Within HSE06 hybrid DFT, α-PbO2-type germanium dioxide in Pbcn (strained +5.4% in shear between [001] and [010]) is found to have a calculated band gap of 4.10 eV. In experiments on unstrained GeO2 (rutile, P42/mnm), the band gap is 4.68 eV.

RbLi2BiBr3Cl3 in P1 (-1% biaxial strain in the (100) plane) was studied in GW (G0W0@r2SCAN), where its calculated band gap equals 5.72 eV.